Computed values

Crystal	Symmetry	Method	Result
Cu5TaO6	C2/c	r2SCAN+U+rVV10	maximum local magnetic moment 0.68 μ_B; μ_0M_s 0.00 T; FM stabilisation energy against the most favourable competing order -1.4 meV per magnetic atom
NaAlGeSe4	I222	HSE06	computed electronic band gap 2.37 eV
TlCd2O2(BO3)	C2/m	r²SCAN	E_f -1.52 eV/atom
Nb4N5	P-6m2	r²SCAN	elastic shear modulus 180 GPa; modulus of elasticity 453 GPa
MgCdAsCl	I212121	G0W0 with spin-orbit coupling	computed electronic band gap 2.33 eV
LiPa3O8	Pm-3m	HSEsol	magnetic moment per atom 0.00 μB/atom
Ag3VSe4	P-43m	r2SCAN+rVV10	theoretical density 5.09 g cm⁻³; formation energy ΔEcp relative to the most competing phases 66 meV atom⁻¹; atomisation energy per atom 3.49 eV/atom
TaNb4C5	Immm	r²SCAN	magnetic moment per atom 0.00 μB/atom